Simulation summary

compound & case & theory & remark & stable charge across the gap of amorphous InGa3Zn2O8 [e] \\
\hline
Sn on Ga's site near the interface of amorphous HfO2 on amorphous InGa3Zn2O8 & 1.2 Å into the amorphous InGa3Zn2O8 from interface 1 & r2SCAN & one site in one model; shallow levels aren't counted; includes a wider rearrangement of the stack & 1 \\